[r²SCAN] AuIn2, (111)-oriented film, about 11 Å thick, with Sn for the outermost In (remark: doubtful): density of states within about 0.2 eV of the Fermi level = 0.385 states/eV per atom
[PBE] orthorhombic W3Si4Ge2 (Fmm2, #42): volume = 14 Å³ per atom
[PBEsol] NaC (I41/acd), (110) surface, 11.8 Å film: ionization energy = 4.9 eV
[PBEsol] orthorhombic Pb3S2Se (Immm, #71), (001) surface plane, 12.7 Å film: ionization energy = 4.5 eV
[PET-OMAD-S (machine-learned potential)] monoclinic Sn4S2TeSe5 (Pm, #6) (remark: doubtful: it includes the strain energy of another functional's geometry): formation energy = -0.3 eV per atom
[PBE+D3(BJ)] monoclinic HfSnSe2Te2 (Pm, #6), 2D form, 2 layers (remark: doubtful): work function = 5.3 eV
[LDA] orthorhombic MgGeN2 (Pna21), (100) surface, 13.7 Å film: surface energy = 1.9 J/m²
[rSCAN] rhombohedral AlBN2 (R3m, #160), (11-20) surface plane, 8.6 Å film (remark: doubtful: it includes the strain energy of another functional's geometry): surface energy = 1.3 J/m²